Calculated properties

r²SCAN run on CaCu5-type LaCo5 finished: formation enthalpy = 0.05 eV atom⁻¹
r²SCAN+rVV10 run on Be4MnN4Cl (I-4) finished: formation enthalpy = -0.95 eV atom⁻¹
r²SCAN run on LiEuCl3 (Cmcm, orthorhombic) finished: formation enthalpy = -2.47 eV atom⁻¹
r²SCAN run on Tl3MnFeSe4 (C2, monoclinic) finished: formation enthalpy = -0.58 eV atom⁻¹